Calculated properties

gaseous BCl2(OSiH3) (name: dichloro(siloxy)borane) was studied in G0W0@ωB97X-D3(BJ)//ωB97X-D3(BJ) (remark: not checked against measurements), where its binding energy of occupied level 11 (counted from the highest, with levels of like energy grouped) equals 20.2 eV, its binding energy of occupied level 12 (counted from the highest, with levels of like energy grouped) equals 25.6 eV, its binding energy of occupied level 13 (counted from the highest, with levels of like energy grouped) equals 26.3 eV and its binding energy of occupied level 14 (counted from the highest, with levels of like energy grouped) equals 32.2 eV.
Within G0W0@ωB97X-D3(BJ)//ωB97X-D3(BJ), gaseous GeCp(OH) (name: (cyclopentadienyl)(hydroxo)germanium) (remark: not checked against measurements) is found to have a binding energy of occupied level 11 (counted from the highest, with levels of like energy grouped) of 22.5 eV, a binding energy of occupied level 12 (counted from the highest, with levels of like energy grouped) of 26.9 eV and a binding energy of occupied level 13 (counted from the highest, with levels of like energy grouped) of 30.0 eV.
gaseous SiMe2I2 (name: diiododimethylsilane) was studied in G0W0@ωB97X-D3(BJ)//ωB97X-D3(BJ) (remark: not checked against measurements), where its binding energy of occupied level 11 (counted from the highest, with levels of like energy grouped) equals 20.9 eV, its binding energy of occupied level 12 (counted from the highest, with levels of like energy grouped) equals 21.5 eV, its binding energy of occupied level 13 (counted from the highest, with levels of like energy grouped) equals 22.8 eV and its binding energy of occupied level 14 (counted from the highest, with levels of like energy grouped) equals 23.4 eV.